A neutral Y vacancy in YTaO4 (Pmn21) (24-atom cell) was studied in PBEsol, where its net spin moment of the cell equals 3 μB and its largest spin moment on one atom equals 0.768 μB.